DFT results

Calculations on Bi2HgCaBa [Cmc21] with r2SCAN+rVV10 yield an EFG V_zz (Hg) of 13.3 ×10²¹ V/m², an EFG asymmetry (Hg) of 0.25, a magnitude of the Hg quadrupole coupling constant of 124 MHz and a highest Hg NQR frequency of 62.8 MHz. With r2SCAN+U, we obtain for FeCoY2O6 [C2/m] an effective mass of electrons of 1.20 mₑ. With r2SCAN+SOC, we obtain for Pd15Fe4Cr [P4/mmm] an orbital contribution to the Cr magnetic moment with spins oriented along the c axis of 0.012 μ_B and a μ_orb of Cr (spins ∥ a) of 0.021 μ_B. Calculations on AuF4 [Fdd2] with DFT-r2SCAN yield an EFG V_zz (Au) of 3.43 ×10²¹ V/m², an EFG asymmetry (Au) of 0.71, a magnitude of the Au quadrupole coupling constant of 45.3 MHz and a highest Au NQR frequency of 24.5 MHz.